First-principles data

| crystal | space group | case | theory | remark | result |
|---|---|---|---|---|---|
| amorphous In-Zn-O with In:Zn = 1:2 | - | O atom (bonded to 2 In and 2 Zn at 1.94 to 2.20 Å), defect-free, quenched sample 3 | HSE06 on r²SCAN geometries | such values missed their lab check; a learned potential made the glass | electric quadrupole coupling constant C_Q of the O-17 nucleus -1.73 MHz |
| aqueous conversion of [Sr(C4H4O6)(H2O)6] (dodecahedral, singlet, ligand bound by 2 carboxyl O, protonated at alcohol O ×2) to [Sr(C4H4O6)(H2O)7] (capped square antiprismatic, singlet, ligand bound by 2 carboxyl O, protonated at alcohol O ×2) | - | balanced by liquid water; ligand, in any protonation state: L-tartrate | ωB97M-V/SMD//B3LYP-D4 with no outer waters | not checked against measurements | ΔG⦵ at 25 °C 11.3 kJ mol⁻¹ |
| product complex for the gas-phase protonolysis reaction HfF4 + HBr → HfBrF3 + HF | - | singlet | PBE0-D3(BJ)//ωB97X-D3(BJ) | not checked against measurements | enthalpy change from the free reactants at 298 K -15.4 kJ mol⁻¹ |
| Ru(0001) with 1 ML of H in fcc sites | - | surface Ru atom (bonded to H and 12 Ru; 2.1 Å below the adsorbate-free surface's top heavy atom; one of 3 alike) beside intact adsorbed SiH3(NMe2), coverage 0.99 per nm² | r²SCAN on r²SCAN+rVV10 geometries | - | Ru Bader charge (ground state) 0.04 e; Bader charge on core-ionised Ru, counting the hole's positive charge -0.26 e |
| InAlP2 | P-4m2 | rhodium substituting for aluminum | DFT-HSE06 | - | lower limit of the stable charge states -2 e |
| clean GaN(0001) with N adatoms, strained by −1.5% in its plane | - | reaction 2 N (adatoms) → N2(g) (desorption of a group V dimer) at two adatoms in neighbouring hollows (bare N and bare N), not counting the cost of moving one adatom there from the 2×2 pattern, 1.02 nm² cell | transition-state theory on r²SCAN+rVV10 | not checked against measurements; a spin crossing wasn't calculated; a structure isn't fully relaxed; its electronic state is in doubt; the forward barrier counts from a state in which a bond has already changed; the path was followed in a higher electronic state | log10[k(700 °C)/s⁻¹], starting from an intermediate -0.7; log10[k(900 °C)/s⁻¹], starting from an intermediate 1.8; log10[k(1100 °C)/s⁻¹], starting from an intermediate 3.6 |
| cation-terminated In0.5Ga0.5As(001) capped with Al2O3 | - | Ga dangling bond (backed by two As and one O) (charge +1; 0.8 Å into the In0.5Ga0.5As from the interface; nearest its centre are Ga at 0.0 Å, O at 1.8 Å and As at 2.4 Å) in a stack | PBEsol on HSE06 geometries | atoms' shifts narrowly missed their lab check; one small model of the interface; the alloy is an ordered stand-in | O 1s ΔBE due to the defect (initial state, single atom, r = 4.2 Å from the defect centre) 0.17 eV; mean initial-state In 3d core-level shift (CLS) in binding energy due to the defect for 2 atoms at 4.3 Å from its centre 0.23 eV; As 3d ΔBE due to the defect (initial state, single atom, r = 4.4 Å from the defect centre) 0.22 eV; O 1s ΔBE due to the defect (initial state, single atom, r = 4.4 Å from the defect centre) 0.17 eV |
| lanthanum-doped HfO2 in the polar Pca2_1 phase, La on 12.5% of cation sites with compensating V_O on 3.12% of O sites | - | clamped to the polar phase's (001) plane at 0% biaxial strain, in its own lowest orientation, one quasi-random Hf28La4O62 cell | DFT (LDA) | not checked against measurements | total energy relative to the ferroelectric orthorhombic (Pca2_1) film 0.0 meV per formula unit |